DFT results

Formula  Symmetry  Case  Method  Remark  Result  experimental value
purple plague (AuAl2)  Fm-3m  (111) in-plane biaxial strain of -0.5%  SCAN  -  density of states within about 0.2 eV of the Fermi level 0.289 states/eV per atom; mean Fermi velocity 11.37 10⁵ m/s; energy relative to the unstrained cell 0.670 meV/atom; mean in-plane stress, positive in tension -1.109 GPa  -
Ta2O5  Pmmn  at 5 GPa  PBE0  -  calculated band gap 4.4 eV  Ta2O5 (phase not stated) at ambient pressure: band gap = 3.9 eV
rhombohedral Ga4BP4Sb  R3m  external pressure of 3 GPa  r²SCAN  -  volume 19 Å³/atom  -
Ti3Ru2Au  P4/mmm  -  N12  -  density of states within about 0.2 eV of the Fermi level 0.831 states/eV per atom  -
rhombohedral CdSn2As2  R-3m  -  BEEF-vdW  without LO-TO splitting  highest zone-center phonon frequency 167 cm-1  -
tetragonal Tl2HgSiSe4  I-42m  -  PET-OMat-S (machine-learned potential)  -  lowest optical phonon at the zone centre (negative if imaginary) 13.04 cm⁻¹  -
tetragonal Pb7SnTe8  P4/mmm  -  rVV10  -  hole mass (harmonic mean over directions) 0.083 m_e  -
monoclinic Ga3AlPN3  Pm  -0.8% strain applied along the [100] axis  HISS  -  volume 13 Å³/atom  -